Computed values

With r2SCAN, we obtain for the nickel aluminum germanide Ni2AlGe (P4/mmm, #123) (remark: doubtful: the cell and its end members may not have kept one structure) an energy of mixing from NiAl and NiGe in the Pm-3m structure of -24.89 meV/atom.